Simulation summary

* Ti3Ge (Pm-3m): r2SCAN meta-GGA density 5.62 g/cm³, energy above competing phases 89 meV/atom, cohesive energy 4.90 eV/atom, states at Fermi level 0.84 per eV per atom
* Ti2WIn (P4/mmm): r2SCAN meta-GGA density 9.41 g/cm³, energy above competing phases -32 meV/atom, cohesive energy 5.15 eV/atom, states at Fermi level 0.60 per eV per atom
* orthorhombic Ba4PbTi3O12 (Imm2, orthorhombic): r2SCAN meta-GGA density 6.65 g/cm³, energy above competing phases 6 meV/atom, cohesive energy 5.98 eV/atom
* V3Cr (Fm-3m), no spin: r2SCAN meta-GGA density 6.71 g/cm³, cohesive energy 4.34 eV/atom, states at Fermi level 1.351 per eV per atom
* tetragonal Hf2SnO6 (P4_2/mnm, tetragonal): r2SCAN meta-GGA density 8.48 g/cm³, energy above competing phases 48 meV/atom, cohesive energy 6.78 eV/atom
* cubic V3Re4Co (Im-3m, cubic): r2SCAN meta-GGA density 14.64 g/cm³, energy above competing phases 96 meV/atom, cohesive energy 6.35 eV/atom, states at Fermi level 0.75 per eV per atom
* tetragonal NaLa2CuGa2Ta2O12 (P4_2/n, tetragonal): r2SCAN meta-GGA density 7.50 g/cm³, energy above competing phases 89 meV/atom, cohesive energy 6.16 eV/atom
* TeO3 (P321): r2SCAN+rVV10 density 6.60 g/cm³, energy above competing phases 38 meV/atom, cohesive energy 3.74 eV/atom [lab value: TeO3 (R-3c): density 5.07 g/cm³]
* hexagonal PrCdGa (P-62m, hexagonal): r2SCAN meta-GGA density 7.42 g/cm³, energy above competing phases 9 meV/atom, states at Fermi level 0.13 per eV per atom
* orthorhombic Ti9Re7Ni2 (Cmmm, orthorhombic): r2SCAN meta-GGA density 11.65 g/cm³, energy above competing phases 22 meV/atom, cohesive energy 6.24 eV/atom, states at Fermi level 0.60 per eV per atom
* trigonal Sc5Ti6B10C6 (P3m1, trigonal): r2SCAN+rVV10 density 4.24 g/cm³, energy above competing phases 15 meV/atom, cohesive energy 6.87 eV/atom, states at Fermi level 0.20 per eV per atom
* LaIrSiO (P4/nmm): r2SCAN meta-GGA density 8.59 g/cm³, energy above competing phases 33 meV/atom, cohesive energy 6.75 eV/atom, states at Fermi level 0.33 per eV per atom
* δ-molybdenum mononitride (P6_3mc, hexagonal): HSE06 hybrid DFT density 9.29 g/cm³, energy above competing phases 29 meV/atom [lab value: MoN (hexagonal): density 9.18 g/cm³ (theoretical density)]
* orthorhombic strontium zinc oxide (SrZnO2) (Pnma, orthorhombic): r2SCAN meta-GGA density 5.59 g/cm³, energy above competing phases -13 meV/atom, cohesive energy 4.56 eV/atom
* α-Zn3P2 (P42/nmc): r2SCAN meta-GGA density 4.69 g/cm³, energy above competing phases -73 meV/atom, cohesive energy 2.51 eV/atom [lab value: density 4.54 g/cm³ (300 K, X-ray)]
* tetragonal Sr4Cd4SbAs3F4 (P4mm, tetragonal): r2SCAN+rVV10 density 5.93 g/cm³, cohesive energy 3.84 eV/atom
* rhombohedral CsScHf3Zr8N16 (R-3m, rhombohedral): r2SCAN meta-GGA density 5.76 g/cm³, energy above competing phases 48 meV/atom, cohesive energy 6.76 eV/atom
* cubic Hf2IrZn (Fm-3m, cubic): r2SCAN meta-GGA density 14.46 g/cm³, energy above competing phases 118 meV/atom, cohesive energy 5.90 eV/atom, states at Fermi level 0.90 per eV per atom
* Na2AlSi3ON5 (Pc): r2SCAN meta-GGA density 3.11 g/cm³, energy above competing phases -3 meV/atom, cohesive energy 5.40 eV/atom
* tetragonal YPt2O4 (I4_1/a, tetragonal): r2SCAN meta-GGA density 10.71 g/cm³, energy above competing phases 18 meV/atom, cohesive energy 5.65 eV/atom, states at Fermi level 0.28 per eV per atom
* monoclinic PbY2HfTa2O12 (P2/c, monoclinic): r2SCAN meta-GGA density 8.13 g/cm³, energy above competing phases 19 meV/atom, cohesive energy 6.90 eV/atom
* orthorhombic Ca4Ge3Si (Pmm2, orthorhombic): r2SCAN meta-GGA density 3.46 g/cm³, energy above competing phases 4 meV/atom, cohesive energy 3.80 eV/atom, states at Fermi level 0.35 per eV per atom
* tetragonal La5P4Br (I4/m, tetragonal): r2SCAN+rVV10 density 5.39 g/cm³, energy above competing phases 9 meV/atom, cohesive energy 5.55 eV/atom, states at Fermi level 0.33 per eV per atom
* monoclinic Sc5Zr4N10 (C2/m, monoclinic): r2SCAN meta-GGA density 5.25 g/cm³, energy above competing phases 45 meV/atom, cohesive energy 6.77 eV/atom, states at Fermi level 0.12 per eV per atom